- surface reaction SiH₂Cl₂(ads) → SiHCl₂(ads) + H(ads) on Co/Si-terminated CoSi(100) initially covered with 8.5 Cl adatoms per nm², supercell area of 1.17 nm²: rev-vdW-DF2 (remark: not checked against measurements; the surface itself rearranges; it may split as it lands) reaction energy for separately adsorbed reactants and products 0.84 eV